formula; symmetry; system; measured; theory; result
ordered InP0.25As0.75; #8; -; -; PBE; mean distance d_avg of the 4 nearest atoms from the In site 2.655 Å
rock-salt lead selenide; -; initial structure: Pnma; formation enthalpy = -0.5332 eV/atom (298 K); rev-vdW-DF2; E_form -0.57 eV atom⁻¹
indium phosphide; -; uniaxial [110] strain of -1%; -; PBE; lowest q = 0 optical phonon frequency ν_opt (minus sign if imaginary) 290.7 cm⁻¹
In5PSb4; R3m; -; -; PET-OMat-S (machine-learned potential); atomic volume 34.5 A^3/atom
Al4CuRu; #123; under biaxial strain of +1.5% in the (110) plane; -; PBE; atomic volume 17.4 A^3/atom
SiGe; R-3m; -; -; LAK; hole eff. mass (directional harmonic avg.) 0.149 m₀
Cd5S4Se; Cm; +3% biaxial strain in the (010) plane; -; PBE0@PBE; computed E_gap 2.15 eV
SnGe2O6; #5; -; -; r2SCAN; "d_min(O–first shell) 1.737 Å; distance from O to its farthest first-shell neighbor 1.949 Å"